| crystal | symmetry | system | theory | remark | result |
|---|---|---|---|---|---|
| Sr2Au4ZnSi3 | C222 | - | r2SCAN | - | DOS within ~0.4 eV of EF 0.369 states/eV per atom |
| (100)-oriented KCd₂F₅ surface | #71 | 7.0-Å-thick slab | SevenNet-0 (machine-learned potential) | - | surface energy γ 0.31 J m-2 |
| HfIr₅Al₄ | #123 | Ag atom occupying an Ir lattice site (AgIr) (13-fold site), substitution level 1/20 | BEEF-vdW | - | DOS within ~0.4 eV of EF 0.239 states/eV per atom |
| BaSrAu6Ga4 | P6/mmm | - | PBEsol+D3(BJ) | doubtful: it includes the strain energy of another functional's geometry | alloy formation enthalpy from the P6/mmm parent compounds SrAu₃Ga₂ and BaAu₃Ga₂ 1.688 meV per atom |
| (100)-oriented YbCeSe₃ surface | #63 | 8.0-Å-thick slab | HSE06 | - | computed lowest direct bandgap 0.448 eV |
| ZrNbN2 | P63mc | neutral H interstitial, 32-atom cell, from the pure elements | WC | doubtful: it includes the strain energy of another functional's geometry | formation enthalpy 0.96 eV |
| ZrAgAl | #194 | - | LDA | - | DOS within ~0.4 eV of EF 0.772 states/eV per atom |
| NaCa₂AgBr₆ | #146 | Lu atom occupying a Ca lattice site (LuCa) (site 1 of 2), substitution level 1/6 | GAM | doubtful: it includes the strain energy of another functional's geometry | substitution energy E_sub 2.43 eV |